First-principles data

## GaN with an a-Ti0.6Ta0.4O2.2 overlayer
r²SCAN results
remark: a learned potential made the glass
density ρ of the insulating film: 5.056 g/cc
optical dielectric constant of the insulator: 4.392

## 4H-SiC with an a-Y0.9Si0.1O1.55 overlayer
r²SCAN results
remark: a learned potential made the glass
density ρ of the insulating film: 4.807 g/cc
optical dielectric constant of the insulator: 3.648

## amorphous Ta0.7Si0.3O2.35 on InGaAs2
r²SCAN results
remark: a learned potential made the glass; this method failed its lab check
density ρ of the insulating film: 5.440 g/cc
optical dielectric constant of the insulator: 3.288

## ML WSe2 with an a-SiO0.8N0.8 overlayer
r²SCAN results
remark: a learned potential made the glass; this method failed its lab check
density ρ of the insulating film: 2.489 g/cc
optical dielectric constant of the insulator: 2.884

## Si with an a-Hf2Nd2O7 overlayer
r²SCAN results
remark: a learned potential made the glass; this method failed its lab check
density ρ of the insulating film: 7.869 g/cc
optical dielectric constant of the insulator: 4.094

## Si with an a-Y0.9Ga0.1O1.5 overlayer
r²SCAN results
remark: a learned potential made the glass; this method failed its lab check
density ρ of the insulating film: 4.953 g/cc
optical dielectric constant of the insulator: 3.749

## amorphous Y0.7Sr0.3O1.35 on 4H-SiC
r²SCAN results
remark: a learned potential made the glass
density ρ of the insulating film: 4.737 g/cc
optical dielectric constant of the insulator: 3.613

## GaN with an a-HfSiO4 overlayer
r²SCAN results
remark: a learned potential made the glass
density ρ of the insulating film: 5.170 g/cc
optical dielectric constant of the insulator: 2.932

## GaN with an a-P0.9Pr0.1O2.4 overlayer
r²SCAN results
remark: a learned potential made the glass
density ρ of the insulating film: 2.211 g/cc
optical dielectric constant of the insulator: 2.056

## amorphous Ga0.6Si0.4O1.03N0.44 on GaN
r²SCAN results
remark: a learned potential made the glass
density ρ of the insulating film: 3.767 g/cc
optical dielectric constant of the insulator: 3.192

## 4H-SiC with an a-Hf0.6Zr0.4O2 overlayer
r²SCAN results
remark: a learned potential made the glass
density ρ of the insulating film: 7.466 g/cc
optical dielectric constant of the insulator: 4.256

## Si3Ge with an a-TaO1.52N0.65 overlayer
r²SCAN results
remark: a learned potential made the glass; this method failed its lab check
density ρ of the insulating film: 7.720 g/cc
optical dielectric constant of the insulator: 5.346